Simulation summary

- Ru2Co (P-62m, no. 189): PBEsol phonon-limited resistivity at 300 K 25.0 μΩ cm